Computed values

We ran rev-vdW-DF2 on hafnium(IV) selenide (Pa$\bar{3}$) and found that its elastic Debye temperature θ$_{D}$ is 243.9 K. We ran r2SCAN meta-GGA on Ti$_{2}$ZrHfO$_{8}$ (C222) (uniaxially strained by +1.5% along [010]) and found that its energy relative to the unstrained structure is 1.112 meV/atom and its uniaxial stress (tension positive) is 2.019 GPa. When TaNbO5 (Pmn21) (+1% uniaxial strain along [010]) is calculated with MACE-MPA-0 (machine-learned potential), the energy relative to the unstrained structure is 0.874 meV/atom and the uniaxial stress (tension positive) is 1.880 GPa. We ran GFN1-xTB (tight binding) on CuPt-type In$_{0.5}$Ga$_{0.5}$P (pressure: 1 GPa) and found that its mean atomic volume is 23.8 Å^3/atom. When Cr$_{5}$Cs$_{3}$O$_{9}$ (P31m) is calculated with r2SCAN meta-GGA, the largest local spin magnetic moment μ$_{spin}$ is 3.060 μB. When ordered Zr$_{0.75}$Hf$_{0.25}$O$_{2}$ (P$\bar{4}$m2) ((110) biaxial strain, ε = +3%) is calculated with HSE06@PBE, the computed lowest direct bandgap is 6.065 eV. When Sn$_{2}$Ni$_{4}$La (I4/mcm) is calculated with DFT (PBE), the computed gap between occupied and unoccupied bands at the sampled k-points (may overestimate the band gap, reported as 0 below 0.1 eV) is 0.00 eV. When Ge$_{2}$BiGaTe$_{5}$ (P3m1) (ordered P3m1 structure with 40% unlike-atom pairs) is calculated with rev-vdW-DF2, the unit cell dimension a is 4.200 Å, the lattice constant c is 17.20 Å, the density is 6.712 g/cm^3 and the average distance from each atom to its closest neighbor is 2.910 Å. We ran DFT-LDA on PtHfS$_{4}$ (P2/m) (remark: without LO-TO splitting) and found that its highest optical phonon frequency at Γ is 356 cm^-1. We ran DFT (PBEsol) on ScYCe$_{2}$O$_{6}$ (P3m1) (+4.5% shear deformation between [0001] and [1$\bar{1}$00]) and found that its average distance from each atom to its closest neighbor is 2.220 Å, its shortest O–neighbor distance in the first coordination shell is 2.020 Å and its longest center-to-vertex distance in the O coordination polyhedron is 3.051 Å. We ran DFT (PBE) on PtCo$_{2}$RuSi$_{8}$ (R3m) ((0001) biaxial strain, ε = -2%) and found that its computed band gap is 0.00 eV. When Mn$_{4}$K$_{2}$O$_{9}$ (P4$_{2}$/m) is calculated with r2SCAN meta-GGA, the computed gap between occupied and unoccupied bands at the sampled k-points (may overestimate the band gap, reported as 0 below 0.1 eV) is 0.53 eV. We ran MACE-MPA-0 (machine-learned potential) on Mg2CdZnO4 (P3m1) (P3m1 order with 30% unlike pairs) and found that its mean atomic volume is 13.3 Å^3/atom. When Ti$_{2}$LaCsSe$_{6}$ (P$\bar{6}$m2) (in the CsLaZr$_{2}$Se$_{6}$ lattice) is calculated with DFT (PBEsol), the average distance from each atom to its closest neighbor is 2.759 Å and the mean bond length between the Ti site and its 6 nearest neighbours is 2.574 Å. When wurtzite GaN (P63mc) (+1% biaxial strain in the (0001) plane) is calculated with DFT (PBEsol), the energy relative to the unstrained structure is 2.881 meV/atom and the average in-plane stress (σ$_{xx}$ + σ$_{yy}$)/2 (tensile > 0) is 4.137 GPa. When Ir2PtPdSi4 (Pm) is calculated with DFT (PBEsol), the ΔH$_{f}$ is -0.76 eV per atom. We ran PET-OMAD-S (machine-learned potential) on SnPb$_{2}$Se$_{3}$ (Cmcm) and found that its ΔH$_{f}$ is -0.50 eV per atom. When ordered In$_{0.5}$Al$_{0.5}$P (R3m) ((0001) biaxial strain, ε = +2%) is calculated with PET-OMat-S (machine-learned potential), the energy relative to the unstrained structure is 8.562 meV/atom and the average in-plane stress (σ$_{xx}$ + σ$_{yy}$)/2 (tensile > 0) is 2.823 GPa. When NiCoMn (P3m1) is calculated with DFT (PBE) (remark: doubtful), the electronic density of states near the Fermi level (within about 0.2 eV) is 1.673 states/eV per atom and the average v$_{F}$ is 2.540 10⁵ m/s. When TiMnCo (Imma) is calculated with DFT (PBEsol), the ΔH$_{f}$ is -0.33 eV per atom. When Hf$_{3}$Si$_{3}$N$_{8}$ (C2) is calculated with DFT (PBEsol), the ΔH$_{f}$ is -1.35 eV per atom. We ran EAM (force field) on AuAgCo$_{2}$ (P$\bar{6}$m2) (uniaxially strained by +0.75% along [1$\bar{1}$00]) and found that its energy relative to the unstrained structure is 0.326 meV/atom and its uniaxial stress (tension positive) is 0.981 GPa. We ran DFT (PBE) on Sr₂PbMgNb₂O₉ (P-3m1, No. 164) (at 5 GPa) and found that its computed lowest direct bandgap is 3.136 eV. When PdPt$_{5}$Ge$_{2}$Si (Amm2) (uniaxially strained by +3% along [010]) is calculated with PET-OMat-S (machine-learned potential), the mean atomic volume is 15.6 Å^3/atom.